Computed values

Within GW (G0W0 from HSE06), chalcopyrite cadmium silicon arsenide (start: HSE06) is found to have a calculated E_gap of 1.77 eV. In experiments on CdSiAs2 (I-42d), the band gap is 1.55 eV (chalcopyrite).

Within r²SCANh, Li3AgO2 (space group Ibam) is found to have a calculated E_gap of 2.68 eV.

Within HSE06 hybrid DFT, CsYMgF6 (space group F-43m) is found to have a calculated E_gap of 9.40 eV.

Be7P2Se4 (space group P-4m2) was studied in r2SCAN meta-GGA, where its calculated E_gap equals 1.76 eV.

AgNbSe2 (space group P63/mmc) was studied in r²SCAN+D4, where its calculated E_gap equals 0.00 eV.

MgGaSiN3 (space group Cc) was studied in HSE06 hybrid DFT, where its calculated E_gap equals 4.92 eV.

Tl4SnTe3 (space group R-3m) was studied in HSE06 hybrid DFT, where its calculated E_gap equals 0.21 eV.

Within r2SCAN meta-GGA, ordered K0.4Na1.6O (space group C2/m) is found to have a calculated E_gap of 2.12 eV.

Within DD-RSH-CAM with spin-orbit coupling, Mg3SbBr3 (space group Pm-3m) is found to have a calculated E_gap of 2.12 eV.

Within r2SCAN meta-GGA, LuMgCd (space group P63/mmc) is found to have a calculated E_gap of 0.00 eV.

Within r²SCANh, HfNF (space group P21/c) is found to have a calculated E_gap of 3.62 eV.

Within HSE06 hybrid DFT, Ar2YInF6 (space group Fm-3m) is found to have a calculated E_gap of 8.05 eV.

Within DFT (PBE), Ni2ZnAl (space group Fm-3m) is found to have a calculated E_gap of 0.00 eV.

Within r²SCAN+rVV10, La3CuO5Cl (space group P4/nmm) is found to have a calculated E_gap of 0.23 eV.

Within r²SCAN+rVV10, stannite Cu2CdSnSe4 (space group I-42m) is found to have a calculated E_gap of 0.00 eV. When Cu2CdSnSe4 (I-42m) is measured, the band gap is 0.96 eV (tetragonal).

Within HSE06 hybrid DFT, LiCuO2 (space group C2/m) is found to have a calculated E_gap of 2.32 eV.

thenardite (sodium sulphate) (space group Fddd) was studied in DD-r²SCANH, where its calculated E_gap equals 10.19 eV.

Within HSE06 hybrid DFT, Ca2BN2Br (space group R-3m) is found to have a calculated E_gap of 4.15 eV.

BaSrBi2O6 (space group Cm) was studied in HSE06 hybrid DFT, where its calculated E_gap equals 1.12 eV.

Within HSE06 hybrid DFT, La2GeBr2 (space group R-3m) is found to have a calculated E_gap of 0.76 eV.

Within vdW-DF-cx, KSnN (space group P63mc) is found to have a calculated E_gap of 1.26 eV.

Within GW (G0W0 from r²SCAN), double perovskite Ba2LuNbO6 is found to have a calculated E_gap of 4.87 eV.

BaBeSi2Te6 (space group P1) was studied in HSE06 hybrid DFT, where its calculated E_gap equals 2.04 eV.

Within HSE06 hybrid DFT, ScUO4 (space group C2/c) is found to have a calculated E_gap of 2.65 eV.